DFT results

Task: estimate the PBE result for a neutral titanium vacancy (VTi) in Hf1 N3 Ti1 Zr1 in P3m1 (24-atom supercell, referenced to the pure elements) (remark: doubtful: it includes the strain energy of another functional's geometry).
Answer: formation energy E_f 3.07 eV